Formula & System & Functional & Remark & Result \\
\hline
pair of neutral H and Re atoms in vacuum & lowest state found, E(AB) − E(A) − E(B) & scalar-relativistic MP2 & not checked against measurements & interaction energy (0.07 Å apart) 8174.6 eV; interaction energy (0.1 Å apart) 4656.8 eV; interaction energy (0.125 Å apart) 3189.8 eV; interaction energy (0.15 Å apart) 2285.6 eV; interaction energy (0.2 Å apart) 1271.0 eV; interaction energy (0.25 Å apart) 770.8 eV \\
[Ga(C$_{2}$O$_{4}$)(OH)(H$_{2}$O)$_{3}$] species in an aqueous medium & octahedral, singlet, ligand bound by 2 carboxyl O; ligand, in any protonation state: oxalate & B3LYP-D4/C-PCM with 12 explicit outer waters & - & mean bond length from Ga to the ligand's carboxyl O 1.998 Å; mean bond length from Ga to hydroxide 1.901 Å; mean bond length from Ga to water 2.043 Å; number of hydrogen bonds donated to the outer waters 6; number of hydrogen bonds accepted from the outer waters 7 \\
amorphous InGaZnO4 (cooled at 270 K/ps) & In atom (bonded to 5 O at 2.08 to 2.20 Å), defect-free, quenched sample 8 & DFT (r2SCAN) & such values missed their lab check, which had only other elements; a learned potential made the glass & quadrupole coupling C_Q of ¹¹⁵In 261 MHz; field-gradient asymmetry η 0.59 \\
wurtzite AlN with Zn on 8.33% of the cation sites and Hf on 8.33% of the cation sites & (0001) film at +2% biaxial strain, one quasi-random Al40Zn4Hf4N48 cell & DFT-PBEsol & not checked against measurements & lattice constant a 3.232 Å; lattice constant c 4.929 Å \\
[AuCl$_{3}$(OH)]⁻ dissolved in water & singlet with a square-planar ligand arrangement & B3LYP-D4/C-PCM with no outer waters & - & O-H bond length of the most positive H 0.972 Å; zero-point energy 43.4 kJ/mol; coordination number of Au 4 \\
m-ZrO$_{2}$ (100) slab in vacuum (P21/c, 6 cation layers) & each surface carrying 1 added HCl per 28 Å² & one-shot HSE06 on r2SCAN+rVV10 orbitals and geometries & not checked against measurements; sensitive to the arrangement of H; the k-mesh can miss a band edge & ionisation energy (mean of both faces) 9.02 eV; electron affinity (mean of both faces) 4.00 eV; computed band gap (counting any surface states) 5.01 eV \\
a-In–Ga–Zn–O with cation ratio In:Ga:Zn = 3:1:2 & O atom (bonded to 2 In and 1 Zn; to 2 In and 2 Zn without the defect; 3.04 Å from the defect) at interstitial H (charge -1; as H on metal; nearest metals Zn at 1.7 Å, Ga at 1.8 Å, In at 2.6 Å, Ga at 3.2 Å and Zn at 3.2 Å) & DFT (r2SCAN) & not checked against measurements; a learned potential made the glass; usually not the lowest form at this charge; without the cell's charged background, about 0.2 eV higher per unit of positive charge; with the core hole its sign may differ & initial-state O 1s binding-energy shift (relative to its element's mean in the defect-free film) -0.19 eV; initial-state O 1s binding-energy shift (relative to the same atom without the defect) -0.16 eV \\
amorphous oxide of Ga and Zn in the atomic ratio 1:1 & Ga atom (bonded to 4 O; 3.07 Å from the defect) at an O vacancy holding one H (charge +1; as H on metal; the missing O was bonded to 2 Ga and 2 Zn; nearest metals Zn at 1.6 Å, Zn at 1.9 Å, Ga at 3.1 Å, Zn at 3.1 Å and Ga at 3.2 Å) & HSE06 on r2SCAN geometries & such values missed their lab check; a learned potential made the glass; includes a lasting rearrangement of the glass & quadrupole coupling C_Q of ⁷¹Ga -26.0 MHz \\